Calculated properties

compound & symmetry & case & method & remark & migration volume (along c) [Å³] & Vineyard attempt frequency (along c) [THz] \\
\hline
LuSi & Cmcm & native Lu interstitial & r2SCAN & not checked against measurements; its lowest form is Lu on Si's site plus Si interstitial & -6.5 & 1.8 \\